| Formula | Symmetry | System | Functional | Remark | Result |
|---|---|---|---|---|---|
| CaSi2 | R-3m | randomly placed Si vacancies, 6.1 per 100 lattice sites, or 9% of the Si sites | r2SCAN on PBEsol geometries | - | approximate percentage of the projected density of states at EF on Ca atoms 36 %; approximate percentage of the projected density of states at EF on Si atoms 64 % |
| cubic AlRh | Pm-3m | unsupported Ø 1.55 nm nanowire with [111] axial orientation, made, 74 atoms per repeat, as Al37Rh37 | r²SCAN | - | bond deficit of the ideal cut normalised to the bulk bond count (r_cut = 3.09 Å) 16 %; proportion of under-coordinated atoms in the unrelaxed, as-cut geometry 49 % |
| fluorite-type CoSi2 | Fm-3m | r2SCAN structure | LAK + Boltzmann transport with a constant mean free path | the same calculation in r2SCAN missed its lab check | single-band carrier concentration at 295 K from the absolute value of the mean RH 2.79 ×10²² cm⁻³; μ_Hall/ℓ (T = 295 K, MFP ℓ in nm) 2.38 cm2/V·s |
| a parallel bilayer of boron phosphide on MoS2 in AbA Ca stacking | - | sites lettered from the bottom, anions in capitals, strained to a common lattice | rev-vdW-DF2 | not checked against measurements; sensitive to the choice of valence shells | energy relative to AbA Bc stacking 40.35 meV per unit cell; van der Waals gap (distance between facing atomic planes) 3.525 Å |
| orthorhombic LaNi5P3 | Cmcm | r2SCAN structure, axes a < c < b | r2SCAN+SOC | - | ρ₀λ product along a (constant mean free path approximation) 14.6 ×10⁻¹⁶ Ω m²; product of bulk resistivity and electron mean free path for current along b, with constant mean free path 21.4 ×10⁻¹⁶ Ω m²; ρ₀λ product along c (constant mean free path approximation) 22.0 ×10⁻¹⁶ Ω m²; resistivity × mean free path (constant MFP, based on direction-averaged conductivity) 18.7 ×10⁻¹⁶ Ω m² |
| an isolated pair of neutral N and Bi atoms | - | lowest electronic state found, head-on collision, by centre-of-mass energy | scalar-relativistic r2SCAN | not checked against measurements | r_min at 1000 eV 0.4918 Å; r_min at 3000 eV 0.3273 Å |
| amorphous indium zinc oxide with an atomic In:Zn ratio of 5:1 | - | Zn atom (bonded to 3 O; to 4 O without the defect; 2.44 Å from the defect) at an O vacancy (charge +2; the missing O was bonded to 1 In and 2 Zn; nearest metals In at 2.4 Å, Zn at 2.4 Å, Zn at 2.7 Å, In at 3.6 Å and In at 3.7 Å) | r²SCAN | not checked against measurements; a learned potential made the glass; without the cell's charged background, about 0.2 eV higher per unit of positive charge; with the core hole its sign may differ | initial-state chemical shift of the Zn 1s binding energy from its mean in the defect-free film 0.91 eV; ΔEB(Zn 1s, initial state) with respect to the same site in the defect-free cell 1.02 eV |
| SiO2 on the polar faces of 4H-SiC (model 3) | - | added C atom (bonded to 1 O at 1.36 Å, 1 C at 1.45 Å and 1 Si at 1.95 Å; 0.4 Å into the amorphous SiO2 from the interface at the C face (000-1) of 4H-SiC) at interstitial C (charge -1; spin moment 1 μB; 0.4 Å into the amorphous SiO2 from the interface at the C face (000-1) of 4H-SiC) in a stack | r2SCAN ΔSCF on HSE06 geometries | atoms' shifts narrowly missed their lab check; one small model of the interface; the mean of any spin-split line; a lower structure may be missing; includes this model's interface dipole | C 1s binding energy shift with respect to the average in the interior of defect-free 4H-SiC 1.55 eV |